Calculated properties

At the RPBE level, Zn diffusion in the Mo bulk (remark: the same calculation in r2SCAN missed its lab check) shows an energy barrier for migration of the pair formed by Zn on a Mo site and a Mo vacancy of 1.33 eV.